First-principles data

According to ωB97X-D3(BJ), the gas-phase reaction Si(CH3)2(N(CH3)2)2 + Si(NH2)4 → Si(CH3)2(N(CH3)2)(NHSi(NH2)3) + HN(CH3)2 (second reactant: a molecular model of an amino group; surface modeled: silicon nitride) has an entropy of reaction at 298 K and 1 bar of 3.0 J/(mol K) and a zero-point energy correction to the reaction enthalpy of 2.5 kJ/mol. At the DFT (r2SCAN) level, an O atom (bonded to 2 In, 1 Ga and 1 Zn; 3.99 Å from the defect) at an O vacancy holding one H (charge -1; as H on metal; the missing O was bonded to 2 In and 1 Zn; nearest metals In at 1.7 Å, In at 2.1 Å, Zn at 2.1 Å, In at 3.4 Å and In at 3.5 Å) in amorphous In-Ga-Zn-O (In:Ga:Zn = 4:2:3) (remark: not checked against measurements; a learned potential made the glass; metals trap two of the electrons, and in HSE06 such forms are almost never as stable as charge +1; without the cell's charged background, about 0.2 eV higher per unit of positive charge; with the core hole its sign may differ) shows an initial-state O 1s core-level shift (CLS) from the mean O binding energy in the defect-free film of 0.77 eV and a defect-induced initial-state shift in the O 1s binding energy of the same atom of 0.04 eV. According to DFT (r2SCAN), an O vacancy near the interface of HfO2/SiO2 on Si(110) (1.5 Å into the amorphous HfO2 from interface 2, the first interface of SiO2 with HfO2, at a site bonded to 3 Hf, Fermi level at the VBM of Si, against O2 molecules) (remark: one site in one model; not checked against measurements) has a ΔHf (q = +1) of 5.59 eV and a ΔHf (q = 0) of 6.15 eV. At the hybrid DFT (HSE06) level, the nitrogen-vacancy pair (N(C)–V(Si)) in 4H-silicon carbide (4H polytype, charge 0, spin 3/2, on the hexagonal site of C and the quasi-cubic site of Si, about Cs symmetry, nucleus: C with 3 Si at 1.84 Å, with the most spin, mean of 3 alike) (remark: a state with opposed spins is lower; not HSE06's ground state) shows an A_iso(¹³C) of 35.2 MHz, a ¹³C anisotropic hyperfine parameter b (A∥ = a + 2b) of 21.3 MHz, a net spin within the atom's Voronoi cell of 0.762 electrons, a s-orbital spin population in the atom's PAW sphere of 0.027 electrons and a spin-up minus spin-down p occupation in the atom's PAW sphere of 0.363 electrons. According to DFT (r2SCAN), A15 Mo3Si (Pm-3n) (r2SCAN structure) has a ρ₀λ figure of merit in the constant-mean-free-path approximation of 9.61 ×10⁻¹⁶ Ω m². At the PBEsol on HSE06+D3(BJ) geometries level, the model's 16 Mo atoms bonded to six S in the monolayer MoS2 in a stack of amorphous SiO2 on monolayer MoS2 (remark: atoms' shifts narrowly missed their lab check; one small model of the interface) shows a mean initial-state Mo 3d binding-energy shift (relative to the mean line inside the monolayer MoS2) of 0.00 eV, a lowest initial-state Mo 3d binding-energy shift (relative to the mean line inside the monolayer MoS2) of -0.04 eV and a highest initial-state Mo 3d binding-energy shift (relative to the mean line inside the monolayer MoS2) of 0.04 eV. According to ωB97M-V//ωB97X-D3(BJ), the gas-phase dissociation InH2(OiPr)⁺ → InH(OiPr)⁺ + H (remark: not checked against measurements) has a 0 K dissociation energy of 1.11 eV. According to HSE06 on r2SCAN geometries, an In atom (bonded to 6 O; to 5 O without the defect; 2.79 Å from the defect) at interstitial H (charge -1; as a hydroxyl; nearest metals Zn at 2.3 Å, In at 2.6 Å, Ga at 2.7 Å, In at 2.8 Å and Ga at 2.8 Å) in amorphous In-Ga-Zn oxide (In:Ga:Zn = 1:1:4) (remark: such values missed their lab check, which had only other elements; a learned potential made the glass; it may ionize in a larger cell; metals trap two of the electrons, and in HSE06 such forms are almost never as stable as charge +1) has a ¹¹⁵In NMR quadrupolar coupling parameter C_Q of -309 MHz. At the r2SCAN on HSE06 geometries level, the silicon-oxygen pair (Si(Ga)–O(i)) in IGZO (P2/m) (Ga and Zn ordered in rows, charge 0, spin 1/2, about C1 symmetry, nucleus: O with 2 Ga at 1.82 to 2.11 Å and 2 Zn at 1.98 to 2.00 Å, 2.53 Å from the atom with the most spin) (remark: this charge is never the stable one) shows an eQV_zz/h at the ¹⁷O nucleus of -2.05 MHz and a net spin within the atom's Voronoi cell of 0.021 electrons. At the CCSD(T)//ωB97X-D3(BJ) level, the gas-phase ion-pair formation e⁻ + Re(OMe) → Re⁺ + OCH3⁻ + e⁻ (remark: not checked against measurements) shows an Eth (thermochemical, 0 K) of 8.89 eV. At the LC-ωPBE level, a Si dangling bond (backed by two O and one Ge) near the interface of SiO2 on Ge(001) (1.1 Å into the amorphous SiO2 from interface 2, total charge 0, reaction: Si• + HF → Si-F + H) (remark: one path at one site in one model; the released atom ends up bonded, not free; not checked against measurements) shows a ΔEIS vs. DB⁰ + HF(g) of -0.13 eV, an energy of the transition state with respect to the neutral dangling bond plus free HF of 0.28 eV and a reaction energy ΔEr with non-interacting reactants and non-interacting products of -0.69 eV. According to CCSD(T)//ωB97X-D3(BJ), the gas-phase ion-pair formation e⁻ + BaMe2 → BaMe⁺ + CH3⁻ + e⁻ (remark: not checked against measurements) has an Eth (thermochemical, 0 K) of 6.62 eV. According to PBE0-D3(BJ), gaseous WF4Cl2 has a distance from the central W to the ligand F atom of 1.836 angstrom, a distance from the central W to the ligand Cl atom of 2.269 angstrom, an IAO atomic charge at the W center of 2.10 e and an atoms-in-molecules (AIM) charge of the central W atom of 3.26 e. According to ωB97X-D3(BJ), the TS of the ligand exchange NbI5(g) + Si2H6(g) → NbHI4(g) + SiH3SiH2I(g) (singlet pathway) has an unsigned imaginary frequency νi of 142 cm^-1, a Nb···Si separation in the additional bonding contact between the reactants of 3.33 angstrom, a Nb-Si MBO (additional reactant–reactant bond) of 0.22 and a net Hirshfeld charge on the first reactant moiety of 0.08 e. At the DLPNO-CCSD(T)/CBS//B3LYP-D4 plus ωB97M-V/SMD solvation with no outer waters level, the aqueous equilibrium [TiF3(OH)(H2O)2] + HF ⇌ [TiF4(H2O)2] + H2O (remark: not checked against measurements, and ωB97M-V/SMD's mean absolute error on binding constants is 8.1 log units) shows a log10(Keq) at T = 25 °C of 6.8. At the B3LYP-D4/C-PCM level, the transition state of the second step of aqueous silicon–nitrogen bond cleavage by HF2⁻ in the silicon nitride model compound SiF3–NHSiH3 (no further explicit waters, etchant at 1 mol/L, associative path; at this point: Si-F forms and H transfer) shows a silicon–nitrogen separation along the bond to the leaving group of 1.854 angstrom, an imag. freq. (abs. value) of 160 cm^-1, an internuclear distance of the nascent Si–F bond of 2.677 angstrom and an angle θ between the incipient bond and the bond to the leaving group (LG) of 62 degrees. According to r2SCAN with semicore states, an O atom (bonded to 1 In, 1 Ga and 1 Zn at 1.81 to 2.20 Å) in amorphous In-Ga-Zn-O (In:Ga:Zn = 2:2:1) (undefected host, quenched structure no. 3) (remark: such values missed their lab check; a learned potential made the glass) has a ¹⁷O C_Q of 5.47 MHz. According to rev-vdW-DF2, the reaction Pt(CH3)3(Cp)* → Pt(CH2)(CH3)2(Cp)* + H* on Si-terminated PtSi(011) (axes b < a < c) (remark: this method puts whole depositions too far uphill) has a reaction energy relative to isolated adsorbed species, without coadsorbate interactions of -2.20 eV. At the harmonic transition-state theory on rev-vdW-DF2 level, CCHCHC(ads) → CHCHC(ads) + C(ads) on Ir(111) (remark: this method missed its lab check on barriers) shows a log10 kf(200 °C) in s⁻¹ of -3.9, a log10 kf(300 °C) in s⁻¹ of -0.9, a log10 kf(400 °C) in s⁻¹ of 1.2 and a 300 °C reverse rate constant per site at unit coverages, log10(k/s⁻¹) of 3.2. At the PBE0-D3(BJ)//ωB97X-D3(BJ) level, gaseous Ru(Me-amd) (name: (N,N'-dimethylacetamidinato)ruthenium) (remark: not checked against measurements; a ground state's spin is unsure; not a one-electron transition, so may not be a spectrum's first strong band) shows a vertical IP of 6.23 eV. According to DFT (r2SCAN), cleavage along a (111) plane doped with Sc at Cu sites in copper (Fm-3m) (4.52 Sc atoms/nm² (1 per 4 primitive surface cells), charge-neutral supercell, cleaved between atomic layers 2.06 Å apart) (remark: not checked against measurements) has a relaxed W_sep (total for the two surfaces) of 2.48 J m-2. At the PBEsol on HSE06 geometries level, germanium replacing silicon (Ge(Si)) in alpha-quartz silica (P3221) (charge -1, spin 1/2, about C1 symmetry, nucleus: O with 2 Si at 1.61 Å, 3.43 Å from the atom with the most spin) (remark: a lower, rearranged state exists) shows a ¹⁷O isotropic hyperfine coupling constant of -11.6 MHz, an A_dip(¹⁷O) (A∥ = A_iso + 2A_dip) of -0.83 MHz, an eQV_zz/h at the ¹⁷O nucleus of -5.21 MHz and a net spin within the atom's Voronoi cell of 0.020 electrons. According to one-shot HSE06 on r2SCAN+rVV10 orbitals and geometries, the 6-cation-layer unsupported (101) slab of polar Pmn2_1 HfO2 (indices referred to a 3.4 × 5.1 × 3.8 Å cell, 1 F⁻ adsorbed on the positive surface and as many F substituting for O on the negative surface per 26 Å² cell) (remark: not checked against measurements; includes the effect of the field from its faces' net charge; it may have no barrier to the lower form; rough, as the bare film leaves this phase; only metastable) has a reaction energy per pair of surface charges added to the bare film, consuming HF and releasing H2O (negative = favorable) of 0.137 eV. At the DFT (r2SCAN) level, a substitutional cobalt atom (Co(Si)) in silicon (M_tot = 1 μ_B at q = 0, M_tot = 2 μ_B at q = -1) (remark: may be a broken-symmetry spin state; other motions may carry the capture; the carrier changes its orbital on the way; such barriers missed their lab check, and real ones can be far lower) shows a Marcus barrier for valence-band hole capture by the -1 charge state of 0.47 eV. According to r2SCAN-D4//ωB97X-D3(BJ), gaseous InMe2(CF3) (name: dimethyl(trifluoromethyl)indium) (remark: not checked against measurements) has a vertical IP of 9.28 eV, an IP_ad of 8.20 eV, a vertical electron affinity EA_v of 0.25 eV, an AEA of 1.02 eV and an anion vertical detachment energy of 1.82 eV. According to one-shot HSE06 on r2SCAN+rVV10 orbitals and geometries, a free-standing (001) film of 6 cation layers cut from brookite (Pbca) TiO2 (indexed on a 9.2 × 5.4 × 5.1 Å cell, with 2 HF taken up on each face per 50 Å² cell) (remark: not checked against measurements; sensitive to the arrangement of H) has a change in ionization potential relative to the bare film (from the bulk VBM, averaged over both surfaces) of 0.53 eV. At the r2SCAN on r2SCAN+rVV10 geometries level, the reaction Si-C + CH3OH → Si-OCH3 + H-C of one molecule with one Si-C bond in hydrogenated amorphous SiCN with 39 atomic percent hydrogen (simulated as Si36N22C28H54) (a single typical 1.9 Å bond between the attacked Si (bound to 1 N, 3 C) and the leaving C (bound to 1 H, 3 Si, angles to the bond 104°, 110°, 121°)) (remark: not checked against measurements; the glass is a bond-switching model) shows a relative energy ΔE of the reactant complex (free gas + empty glass = 0) of -0.21 eV. At the DFT-PBEsol level, magnesium and tantalum co-doped zinc blende AlN, 4.17 at.% Mg and 2.08 at.% Ta on the cation sublattice (zero pressure, one Al45Mg2TaN48 SQS) (remark: not checked against measurements) shows a ΔE relative to wurtzite of 58.1 meV per formula unit. According to CCSD(T)//ωB97X-D3(BJ), ion-pair production in the gas phase (e + RhBr(CO)3 → CO⁺ + RhBr(CO)2⁻ + e) (remark: not checked against measurements) has an Eth (thermochemical, 0 K) of 13.00 eV. According to RPBE, one adsorbed Al atom at an A-type step (square microfacet) of Al(111) with an alternating Al–Mn step edge (remark: the same calculation in r2SCAN+rVV10 missed its lab check on barriers; the added element's arrangement is assumed) has an energy barrier for an adatom at the upper step edge to hop down to the lower terrace of 0.007 eV and a step-down diffusion barrier via atomic exchange, relative to the upper-edge site of 0.007 eV. According to DFT (r2SCAN), 30° Shockley partials in boron nitride (F-43m) (dislocation with b = 1/6⟨112⟩ lying along ⟨110⟩ in the (111) slip plane, lowest-lying core structure located, periodic dipole model, 12 Å between cores) (remark: not checked against measurements; the cell has little or no gap, so it may not be converged) has a shortest B-N bond length at the N core of 1.47 angstrom and a d_max(B–N) at the N core of 1.68 angstrom. At the ωB97M-V/C-PCM//B3LYP-D4 level, OH⁻-induced Si–Si cleavage of SiH2(OH)-SiF3 in water (cluster model for Si) (3 extra explicit H2O, [etchant] = 1 M, associative pathway) (remark: this method missed its lab check; the change with temperature is unreliable) shows a log₁₀(k_TST/s⁻¹) per bond (80 °C, [etchant] = 1 M) of 5.0.